Simulation summary

Within r2SCAN, CeY in R3̄m is found to have a net magnetization of 0.66 μ_B/atom.
CdCuAl4O8 in F-43m was studied in LDA, where its net magnetization equals 0.07 μ_B/atom.
Within AM05, Pd2CoNi in P3m1 (on the lattice of Fe2CoNi) is found to have a net magnetization of 0.74 μ_B/atom.
MnCoPtNi in Pmm2 ((100) in-plane biaxial strain of +1%, no out-of-plane cell relaxation) was studied in LDA, where its net magnetization equals 1.46 μ_B/atom.